* hydrogenated amorphous silicon carbonitride (SiCN:H) with 39% H (modelled as Si36N22C28H54), reaction Si-N + H2S → Si-SH + H-N of one molecule with one Si-N bond, at one 1.75 Å bond picked as typical, with the attacked Si bonded to 1 N and 3 C, and the leaving N to 3 Si at angles of 119° and 143° to the bond, at the transition state: r2SCAN+rVV10 (remark: the glass is a bond-switching model) Bader charge of the attacked Si 2.69 e, Bader charge of the leaving N -2.17 e, Bader charge of the molecule's S -0.39 e, Bader charge of the transferred H 0.32 e
* organosilicate glass (SiCOH) with CH3/Si = 2/3 (Si27C18O45H54 model), reaction Si-O + HF → Si-F + H-O of one molecule with one Si-O bond, at one 1.63 Å bond picked for a low transition state, with the attacked Si bonded to 3 O and 1 C, and the leaving O to 2 Si at an angle of 134° to the bond, before the molecule comes: r2SCAN+rVV10 (remark: the glass is a bond-switching model) Bader charge of the attacked Si 3.14 e, Bader charge of the leaving O -1.64 e
* Si40C44H60 model of a-SiC:H at 42 at% H, reaction Si-CH3 + NH3 → Si-NH2 + CH4 of one molecule with one Si-CH3 bond, at one 1.87 Å bond picked for a low transition state, with the attacked Si bonded to 1 H and 3 C, and the leaving C to 3 H and 1 Si at angles of 107°, 112° and 114° to the bond, at the transition state: r2SCAN+rVV10 (remark: the glass is a bond-switching model) Bader charge of the attacked Si 2.69 e, Bader charge of the leaving C -0.43 e, Bader charge of the molecule's N -1.49 e, Bader charge of the transferred H 0.50 e